{"compound": "Mg3FePd12", "space_group": "P4/mmm", "method": "r²SCAN with spin–orbit coupling", "magnetocrystalline anisotropy coefficient [MJ/m³]": -0.17, "magneto-crystalline anisotropy energy E_MCA [meV per magnetic atom]": -0.25, "magnetic polarization J (spin only) [T]": 0.23}
{"compound": "CeHf2MoO8", "space_group": "Cmmm, no. 65", "method": "r²SCAN+U", "size of the spin moment per molybdenum atom with spin-orbit interaction included [μ_B]": 1.11}
{"compound": "CoIr2", "space_group": "I4/mmm, no. 139", "method": "r2SCAN", "real dielectric function ε1(633 nm)": -23, "imaginary dielectric function ε2(633 nm)": 37}
{"compound": "HgI2O2Pb2", "space_group": "C2/m, no. 12", "method": "r²SCAN shifted to the HSE06 gap with spin–orbit coupling", "refractive index at 589 nm for light polarized nearly perpendicular to the ab plane": 2.62, "refractive index at 589 nm for light polarized along b": 2.73, "refractive index n at 4° from [100] (λ = 589 nm)": 2.93}